DFT results

Q: What does HISS give for Cl on O's site in amorphous InGaZnO4 of low density (5.24 g/cm³) (at an O site originally bonded to Ga at 1.82 Å, Zn at 1.90 Å, In at 2.11 Å) (remark: a learned potential made the glass; not checked against measurements; one site in one model; the ion has left its site, so it's more like an interstitial near a neutral vacancy)?
A: The Ec − ε(-/+) is 0.12 eV.